Calculated properties

[HSE06 on r2SCAN geometries] Si-doped InAlP2 (P-4m2, 1.4×10²¹ cm⁻³, 12.5% of Al sites substituted), ordered alloy, neutral dopants in a periodic supercell, undoped r2SCAN lattice parameters, without SOC (remark: this method missed its lab check): optical effective mass along the c axis (undoped host, rigid bands, same electron concentration) = 0.365 m₀, in-plane (⊥ c) electron optical mass for the rigid-band host at equal carrier concentration = 0.487 m₀
[ωB97M-V//r2SCAN+rVV10] α-quartz SiO2(0001) with 9.7 geminal silanols per nm², reaction O-H* + Si2Cl6 → O-Si(SiCl3)Cl2* + HCl (first ligand exchange; SiCl3 = trichlorosilyl), 1.44 nm² simulation cell (remark: r2SCAN+rVV10 missed its lab check on barriers; a higher saddle may lie on the way; the saddle covers only part of the step): activation barrier from the adsorbed state = 0.98 eV, E_TS relative to separated reactants = 0.39 eV, reverse reaction barrier relative to the adsorbed product state = 0.99 eV, overall energy barrier including desorption (largest rise from any state to a later one) = 0.98 eV
[PBEsol on rescaled r2SCAN geometries] TiSi2 (No. 70), P interstitial, alternative low-energy site, P kicks out a host Si atom and occupies its site, coordinated by 5 Ti and 8 Si, 0.04 Å from the nearest ideal Si position, with host Si displaced off-lattice (remark: not checked against measurements; the lowest interstitial has a host atom off its site, which may take a high barrier to reach): ΔE without ZPE vs. the lowest-energy r2SCAN site (P next to 5 Ti and 9 Si, host Si off-lattice) = 0.01 eV
[optB86b-vdW on r2SCAN geometries] TiAlN2 (No. 141), Cd dopant on a N site, alloy with ordered site occupancies (remark: not checked against measurements): defect formation energy of dissolved Cd, chemical potentials set by bulk Cd and N2 = 12.25 eV
[LAK on r2SCAN geometries] a-GaZnO (Ga:Zn = 5:1), Zn atom (bonded to 4 O at 1.92 to 2.30 Å), quenched structure 5, no defects (remark: such values missed their lab check; a learned potential made the glass; the sign means little, as η is near 1): zinc-67 quadrupolar coupling C_Q = 26.4 MHz
[binary-encounter-Bethe (BEB) theory on G0W0 levels//ωB97X-D3(BJ)] gaseous SOF3, name: trifluorooxosulfur (remark: not checked against measurements): total ionization cross section at an incident electron energy of 100 eV = 7.47 Å², total ionization cross section at an incident electron energy of 200 eV = 6.83 Å², total ionization cross section at an incident electron energy of 500 eV = 4.50 Å², total ionization cross section at an incident electron energy of 1000 eV = 2.86 Å²
[rev-vdW-DF2] HF adsorbed on (112)-oriented, Si-terminated tetragonal WSi2 after prior adsorption of 14.5 F atoms/nm², periodic surface cell of 1.24 square nanometres (remark: this method missed its lab check on clean surfaces; the surface itself rearranges; the layer rearranges into a lower form than its reference; the layer has a lower arrangement that the search missed; may include a further rebuilding of the surface): chemisorption or physisorption energy (negative if bound) = -0.32 eV, E_ads − E_ads(clean surface), positive if weaker = -0.07 eV
[harmonic transition-state theory on rev-vdW-DF2] the reaction AlHCl2* → AlHCl* + Cl* on Al-terminated D023-ZrAl3(110) (remark: this method missed its lab check on barriers): log10(k_1/s⁻¹), forward step, T = 200 °C = 9.8, log10(k_1/s⁻¹), forward step, T = 300 °C = 10.3, log10(k_1/s⁻¹), forward step, T = 400 °C = 10.7, log10 of the reverse reaction rate per site in s⁻¹ at unit coverages and 300 °C = 11.1, common logarithm of the reaction probability per molecule striking the surface from the gas at 300 °C = 0.0
[PBEsol + Landauer transport] Mn substituting for Ni at the (011) twin boundary in MnP-type NiSi, 1.51 solute atoms per nm² (remark: the same calculation in r2SCAN missed its lab check on pure metals' clean boundaries; what a magnetic solute adds depends strongly on the functional; the functionals differ on the solute's moment; may not be converged): specific resistance, ↑ spin channel only = 3.95 fΩ m², AR_↓ = 3.68 fΩ m²
[r2SCAN+rVV10] HfO2 (polar orthorhombic, No. 29) doped with Al and Mo on 12.5% and 6.25% of the cation sites respectively, σ = 0, single SQS configuration, Hf26Al4Mo2O64 (remark: not checked against measurements): one third of the trace of the optical dielectric tensor = 4.79
[PBEsol on HSE06 geometries] monoclinic Ga2O3, Zn-Zr pair (Zn_{Ga}–Zr_{Ga}), charge state +1, total spin 1/2, Ga sites with CN = 4 (avg. Ga–O 1.84 Å) and CN = 6 (avg. 2.00 Å), point group ≈ C1: N↑ − N↓ summed over all Ga atoms = -0.02 electrons, N↑ − N↓ summed over all O atoms = 1.00 electrons, N↑ − N↓ summed over all Zn atoms = 0.01 electrons, N↑ − N↓ summed over all Zr atoms = 0.00 electrons
[CCSD(T)//ωB97X-D3(BJ)] the gas-phase dissociative ionization e⁻ + Nb(NtBu)F → NbF⁺ + NtBu + 2 e⁻ (remark: not checked against measurements; a large triples correction): 0 K thermochemical threshold energy = 13.04 eV
[r2SCAN+rVV10] a-InGaZnO4 surface at a coverage of 6.9 OH/nm², band of the bend of OH bonded to Al and In (one mode per cell) at the reacting site before the step O-H* + O-AlMe2* → (O)2AlMe* + CH4 (earlier: AlMe3 monomer binds at O-H and loses Me as CH4), slab model with a cell area of 1.2 nm² (remark: not checked against measurements; one small patch, and a learned potential made the glass; noisy force constants): infrared band strength per cell for out-of-plane polarisation = 74 km/mol
[ωB97X-D3(BJ)] transition state of the gas-phase ligand exchange Rh(hfac)(CO)2 + Si2H6 → RhH(CO)2 + CF3C(O)CHC(CF3)OSiH2SiH3, singlet path, step 1 of 2; hfac: hexafluoroacetylacetonate: rhodium–oxygen distance for the bond that the reaction cleaves = 2.06 Å, MBO(Rh–O) for the bond broken during the reaction = 0.61, silicon–hydrogen distance for the bond that the reaction cleaves = 1.64 Å, MBO(Si–H) for the bond broken during the reaction = 0.59, r(Rh–H) for the bond made in the reaction = 1.70 Å, bond order (Mayer) of the Rh–H bond formed on going from reactants to products = 0.44
[DD-PBE0] oxygen interstitial defect in a-In-Zn-O, In/Zn = 2/1, site hosting a peroxo group at defect charge 0, each O bound to two In (2.21, 2.37 Å for one and 2.18, 2.18 Å for the other), Fermi level at the bottom of the conduction band, with respect to 1/2 O2 (remark: a learned potential made the glass; not checked against measurements, and a related check on crystals missed; one site in one model; includes a lasting rearrangement of the glass): defect formation energy E^f[X^q] for q = 0 = 0.64 eV, defect formation energy E^f[X^q] for q = -2 = -1.08 eV
[HSE06] Ga3AlP4 (No. 215), Bi dopant on an Al site, ordered structure, atoms exchanged with the bulk elements (remark: not checked against measurements): formation energy (E_F = E_g/2) = 3.69 eV, equilibrium charge state for a mid-gap Fermi level = 1 e, formation energy at the VBM for charge state +2 = 1.88 eV, formation energy at the VBM for charge state +1 = 2.55 eV, formation energy at the VBM for charge state 0 = 3.78 eV
[HSE06] α-Al2O3, Rh dopant on an Al site, charge -2, spin 1, about C3 symmetry, nucleus: Al with 6 O at 1.91 to 1.93 Å, 2.66 Å from the atom with the most spin (remark: the isotropic part lacks core polarization): isotropic component of the aluminum-27 hyperfine interaction = -2.68 MHz, ²⁷Al dipolar hyperfine coupling b (A_∥ = a_iso + 2b) = 0.78 MHz
[r2SCAN] C (No. 227), Si on C's site at the 30° Shockley partial, Burgers vector 1/6⟨112⟩, line along ⟨110⟩, glide plane (111), core structure: glide set, with its core atoms paired along the line, one defect per 10.1 Å of line (remark: this method missed its lab check in Si): segregation energy to the dislocation with E_F at VBM + 0.07 eV, sign chosen so that positive means attraction = 1.75 eV, segregation energy to the dislocation with E_F at VBM + 4.16 eV, sign chosen so that positive means attraction = 3.44 eV
[HSE06] O vacancy with added NH near the a-SiO2/a-InGaZnO4 interface, 3.3 Å into the a-InGaZnO4 from interface 1 (remark: one site in one model; the passivant doesn't stay bonded at the defect; includes a wider rearrangement of the stack; an unsure charge correction; its depth differs with its charge; this method missed its lab check): E_t − E_v (+6/+4), a-InGaZnO4 = 1.36 eV, E_t − E_v (+4/+2), a-InGaZnO4 = 1.62 eV
[HSE06 ΔSCF on r2SCAN geometries] diamond-cubic Ge (Fd-3m), Ga on Ge's site next to a vacancy of Ge, at the measured lattice, charge -3, atom: Ge with 1 Ga at 2.42 Å and 3 Ge at 2.44 to 2.47 Å, 2.4 Å from the defect (remark: such values missed their lab check; one k-point can split like atoms by about 0.3 eV): ΔE_B(Ge 2p) relative to the perfect crystal = -0.73 eV
[harmonic transition-state theory on RPBE//rev-vdW-DF2] the reaction TaNBr4* → TaBr4* + N* on N-terminated ε-TaN(10-11) (remark: a lower path, on which other bonds change too, may exist): log10(k_1/s⁻¹), forward step, T = 200 °C = -11.8, log10(k_1/s⁻¹), forward step, T = 300 °C = -7.5, log10(k_1/s⁻¹), forward step, T = 400 °C = -4.5, log10 of the reverse reaction rate per site in s⁻¹ at unit coverages and 300 °C = -4.7
[transition-state theory on RPBE//r2SCAN+rVV10] CaF2(111), ligand transfer F* + SiCl2(CH3)2 → Cl* + SiFCl(CH3)2, which hands Cl to a top Ca atom (originally bonded to 7 F), in-plane supercell area: 1.52 nm2 (remark: r2SCAN+rVV10 missed its lab check on barriers; a lower path may exist): log10 r (r in s⁻¹ per free site) from the gas phase at 1 Torr, 150 °C = -15.5, log10 r (r in s⁻¹ per free site) from the gas phase at 1 Torr, 250 °C = -12.5, log10 r (r in s⁻¹ per free site) from the gas phase at 1 Torr, 350 °C = -10.5
[PBEsol] Be-doped polar orthorhombic HfO2 (Pca2₁) with Be on 3.12% of cation sites and charge-compensating vacancies on 1.56% of O sites, (111) film, -2% biaxial strain, one Hf31BeO63 SQS (remark: not checked against measurements): calculated band gap E_g (counting any defect levels) = 3.7 eV
[optB86b-vdW] parallel bilayer of CdI2-type ZnI2 in AbC CaB stacking, stacking notation starts at the bottom, capitals mark anions (remark: not checked against measurements; sensitive to the choice of valence shells): total energy relative to the AbC AbC-stacked bilayer = 73.42 meV per unit cell, perpendicular distance between facing atomic planes of neighbouring layers = 4.145 Å
[PBEsol] Co at the Σ5 (001) twist grain boundary in fcc Ir, one solute atom per 0.74 nm² (remark: only its sign in r2SCAN was checked against measurements): Rice-Wang strengthening energy per solute atom (positive = strengthening, negative = embrittling), solute in its most stable site on either fracture surface = 0.35 eV
[HSE06 on r2SCAN+rVV10 geometries] ZB ZnO containing 41.7% calcium (cation basis), σ = 0, single SQS configuration, Zn28Ca20O48 (remark: not checked against measurements): valence band edge relative to the wurtzite VBM, with levels aligned at the anions = -0.05 eV, CBM offset from the wurtzite phase with alignment at the anions = 0.00 eV
[PBEsol on r2SCAN geometries] RhSi (No. 62), Co diffusion via vacancies, at a Si lattice site with a paired Si vacancy, cell axes ordered b < a < c (remark: the same calculation in r2SCAN missed its lab check): activation energy for diffusion with a frozen-in vacancy concentration = 0.39 eV
[r2SCAN on r2SCAN+rVV10 geometries] NH2- and H-passivated Si(100)-2×1 (one of each per dimer, NH2 lining one side of the row and H the other), O atom (bonded to 2 Si of the surface; O-surface Si 1.63 to 1.71 Å) of reacted RuO4 (split into ORu (on Si) and 3 × O (on Si)), 0.85 nm⁻² coverage (remark: other products may be lower): ground-state QTAIM charge of O = -1.61 e, net Bader charge of the core-ionized oxygen atom, core-hole charge included = -0.96 e, extra electrons in the adsorbate's Bader volumes with the core hole relative to the ground state (overestimate of charge transfer) = 0.32
[r2SCAN+rVV10] HfO2 (polar orthorhombic, No. 29) doped with Ca and Ta on 6.25% and 12.5% of the cation sites respectively, σ = 0, Hf26Ta4Ca2O64 SQS (one configuration), homogeneous P reversal through Pbcm, O anions traversing the metal planes: average anion displacement during polarization switching, measured against the cations = 0.696 Å, effective charge of an anion over its travel = -2.04 e
[TASK on r2SCAN+rVV10 geometries] 2H-MoS2 (P63/mmc) containing 2.3×10²¹ cm⁻³ substitutional Zr_Mo defects (12.5% of Mo sites), layered bulk, neutral dopants in a periodic supercell, undoped r2SCAN+rVV10 lattice parameters, without SOC (remark: not checked against measurements; the band edge that is followed isn't the host's outermost in this method): calculated host E_g without dopants = 1.225 eV
[RPBE//rev-vdW-DF2] *H2O → *OH + *H on (CH3)3CN*-precovered Mo(110), 2.9 (CH3)3CN* nm⁻², periodic surface cell of 1.75 square nanometres (remark: any barrier to entering the layer is left out): E_TS − E(gas-phase reactant) = 0.49 eV
[r2SCAN ΔSCF on HSE06 geometries] Al0.25Ga0.75N/Si3N4 heterostructure formed on the polar surfaces of Al0.25Ga0.75N, N atom (bonded to 3 Si at 1.65 to 2.01 Å; 1.6 Å from the defect's centre; 3.7 Å into the amorphous Si3N4 from the interface at the N face (000-1) of Al0.25Ga0.75N) at an N vacancy (charge +1; 2.3 Å into the amorphous Si3N4 from the interface at the N face (000-1) of Al0.25Ga0.75N) in a stack (remark: atoms' shifts narrowly missed their lab check; one small model of the interface; includes a wider rearrangement of the stack; a bond of the stack has broken; a lower structure may be missing; includes this model's interface dipole): N 1s core-level shift relative to the mean binding energy inside defect-free Al0.25Ga0.75N = -0.04 eV